DFT results

PBEsol+D3(BJ) run on C2H8ClNOPb [P-1, No. 2] (remark: doubtful: it includes the strain energy of another functional's geometry) finished: formation enthalpy = -0.15 eV per atom
r2SCAN run on AlCu5Nb2 [Pmmm, No. 47] finished: formation enthalpy = 0.16 eV per atom
PBEsol run on MoPt2Al4 [R-3m] finished: formation enthalpy = -0.70 eV per atom
PBEsol run on In6CuSb2 [P-62c, No. 190] finished: formation enthalpy = 0.07 eV per atom
BEEF-vdW run on RhKS2 [R3m, No. 160] finished: formation enthalpy = -0.80 eV per atom
r2SCAN run on Pt2Co9Fe [P3m1, No. 156] finished: formation enthalpy = 0.02 eV per atom
PBEsol run on Al4Ga3Ba2Ge [P-4m2, No. 115] finished: formation enthalpy = -0.40 eV per atom
HSE06 run on BiCoHf3 [P21/m, No. 11] finished: formation enthalpy = -0.17 eV per atom
LDA run on MgCu2Au [I-4m2, No. 119] (remark: doubtful: it includes the strain energy of another functional's geometry) finished: formation enthalpy = -0.23 eV per atom
HSE06+D3(BJ) run on Zr3S2Se2Te2 [P3m1] (remark: doubtful: it includes the strain energy of another functional's geometry) finished: formation enthalpy = -1.45 eV per atom
r2SCAN run on InMgAgTe3 [Cm, No. 8] finished: formation enthalpy = -0.59 eV per atom
PET-OMat-S (machine-learned potential) run on IrPd3 [P63/mmc, No. 194] finished: formation enthalpy = 0.17 eV per atom
MACE-MPA-0 (machine-learned potential) run on AlScLu2O6 [C2/m, No. 12] finished: formation enthalpy = -3.55 eV per atom
r2SCAN run on LiMnAsO [Pmma] finished: formation enthalpy = -1.34 eV per atom
LAK run on Ru2MoNiAl4 [P4mm] (remark: doubtful: it includes the strain energy of another functional's geometry) finished: formation enthalpy = -0.56 eV per atom
PBEsol run on YRu3AlAs [P-6m2] finished: formation enthalpy = -0.42 eV per atom
PBEsol run on CdPt5Si [P4/mmm, No. 123] finished: formation enthalpy = -0.43 eV per atom
N12 run on Cs2PoI6 [Fm-3m, No. 225] finished: formation enthalpy = -0.87 eV per atom
PBEsol run on SnNi7 [P-6m2, No. 187] finished: formation enthalpy = -0.05 eV per atom
rev-vdW-DF2 run on C6H8N2O4S [P21/m, No. 11] (remark: doubtful: it includes the strain energy of another functional's geometry) finished: formation enthalpy = -0.49 eV per atom
HSE06 run on Cd8S5Se2Te [P3m1, No. 156] finished: formation enthalpy = -0.70 eV per atom
PET-MAD-S 1.6 (machine-learned potential) run on CuMgSe2 [P-6m2, No. 187] finished: formation enthalpy = -0.70 eV per atom
PET-OMat-S (machine-learned potential) run on Pt5Co3 [P4/mmm, No. 123] finished: formation enthalpy = -0.11 eV per atom
SevenNet-l3i5 (machine-learned potential) run on SnRb2Se2O8 [R-3m, No. 166] finished: formation enthalpy = -1.16 eV per atom